Calculations on TaNb2Si6 (C222) with PET-OMat-S (machine-learned potential) yield an E<sub>f</sub> of -0.52 eV per atom.